- film of TiSi2-type RuAl2 (101) on monoclinic AsS2 (100): r²SCAN+rVV10 work of separation 1.63 J m⁻², shortest nearest-neighbor distance across the interface 2.29 angstrom, interface dipole -0.21 eV
- perovskite GdGaO3 (100) covered by cubic SrMg (110): r²SCAN+rVV10 with HSE06 band edges (remark: this method failed a lab check: a barrier's change between two metals on one substrate; 4f levels left out) electron Schottky barrier 1.30 eV, hole Schottky barrier 4.52 eV
- film of orthorhombic V3B4 (001) on tetragonal Mo3B2 (201): r²SCAN+rVV10 work of separation 4.85 J m⁻², shortest nearest-neighbor distance across the interface 1.95 angstrom, ΔΦ (V3B4 relative to Mo3B2) -0.64 eV
- CuAu(101) on LiCl(001) (rock salt structure): r²SCAN+rVV10 (remark: this method failed a lab check: a work of adhesion's change between two substrates) work of separation 0.38 J m⁻², Wad (capped at 2γ_metal) 0.38 J m⁻², angle of contact 137 degrees
- Pm-3m RuAl(110) on Fd-3m LaRu2(110): r²SCAN+rVV10 work of separation 4.10 J m⁻², shortest nearest-neighbor distance across the interface 2.39 angstrom, ΔΦ (RuAl relative to LaRu2) 1.01 eV
- Fm-3m ScN(100) on Pmn21 Cu2HgSiS4(110): r²SCAN+rVV10 work of separation 0.59 J m⁻², shortest nearest-neighbor distance across the interface 2.12 angstrom, interface dipole -1.11 eV
- ErBi/Si (110) Schottky contact: r2SCAN specific interfacial energy 0.88 J m⁻²
- film of cubic MgPd (111) on MoSi2-type TaNi2 (110): r²SCAN+rVV10 work of separation 3.43 J m⁻², shortest nearest-neighbor distance across the interface 2.44 angstrom, ΔΦ (MgPd relative to TaNi2) -0.49 eV
- film of hexagonal Tb (0001) on tetragonal MgAs4 (100): r²SCAN+rVV10 (remark: this method failed a lab check: work of separation) work of separation 2.24 J m⁻²
- Fd-3m Ge(110) on P-4m2 AlInAs2(100) [zincblende (110)]: r²SCAN+rVV10 (remark: not checked against measurements) valence band step from AlInAs2 to Ge 0.74 eV, conduction band step from AlInAs2 to Ge -0.03 eV
- Zn0.5Cd0.5S0.6875Se0.3125/Zn0.125Cd0.0625Mg0.8125S on GaAs(001): HSE06+SOC conduction band step from Zn0.5Cd0.5S0.6875Se0.3125 to Zn0.125Cd0.0625Mg0.8125S 0.844 eV, valence band step from Zn0.125Cd0.0625Mg0.8125S to Zn0.5Cd0.5S0.6875Se0.3125 0.994 eV, calculated band gap of Zn0.5Cd0.5S0.6875Se0.3125 2.234 eV, calculated band gap of Zn0.125Cd0.0625Mg0.8125S 4.072 eV
- a-SiO2/largely crystalline HfO2 stack with a dipole layer of 50% Dy/50% Po oxide: r2SCAN (remark: a learned potential made the glass) thickness increment Δt 2.816 angstrom, ΔE per cation vs. crystalline oxide -0.104 eV
- a-HfO2 with a crystalline HfTi metal gate: r²SCAN with HSE06 band edges (remark: a learned potential made the glass; doubtful) hole Schottky barrier 4.51 eV
- orthorhombic SrCaSn (001) grown on hexagonal AgCoO2 (0001): r²SCAN+rVV10 with HSE06 band edges valence band step from AgCoO2 to SrCaSn 1.26 eV, conduction band step from AgCoO2 to SrCaSn -0.92 eV
- film of bcc W (110) on tetragonal AgGaS2 (110): r²SCAN+rVV10 shortest nearest-neighbor distance across the interface 2.41 angstrom, interface dipole 0.63 eV
- a-Ta0.9Sc0.1O2.06N0.23 in contact with GaN: r²SCAN with hybrid band edges (remark: a learned potential made the glass; this method failed a lab check: barrier for electrons) conduction band offset (Ta0.9Sc0.1O2.06N0.23 relative to GaN) 1.212 eV
- PtAl2 on diamond(001): r²SCAN with HSE06 band edges (remark: this method failed its lab check) electron Schottky barrier 4.68 eV, hole Schottky barrier 0.61 eV
- film of hexagonal Ru (10-10) on tetragonal PbTiO3 (100): r²SCAN+rVV10 (remark: this method failed a lab check: work of separation) work of separation 2.07 J m⁻²
- Os/AlN (0001) Schottky contact: r²SCAN with HSE06 band edges (remark: this method failed its lab check) electron Schottky barrier 3.48 eV, hole Schottky barrier 2.13 eV
- I4/mmm Ba4Sb2O(001) on C2/m AlNbO4(20-1): r²SCAN+rVV10 work of separation 0.73 J m⁻², shortest nearest-neighbor distance across the interface 2.55 angstrom, interface dipole 0.98 eV
- Ti5Si3/AlN (000-1) Schottky contact: r2SCAN specific interfacial energy 2.44 J m⁻²
- film of C15 YPt2 (110) on cubic TiN (100): r²SCAN+rVV10 work of separation 1.90 J m⁻², shortest nearest-neighbor distance across the interface 2.18 angstrom, ΔΦ (YPt2 relative to TiN) 1.66 eV
- a-HfSiO4 with a Hf3Zr metal gate: r2SCAN (remark: a learned potential made the glass; this method failed a lab check: effective work function on HfO₂) effective work function of the metal on the dielectric 4.100 eV
- orthorhombic Sc2Se3 (001) covered by cubic ScPd3 (110): r²SCAN+rVV10 with HSE06 band edges (remark: this method failed a lab check: a barrier's change between two metals on one substrate) electron Schottky barrier 0.28 eV, hole Schottky barrier 0.96 eV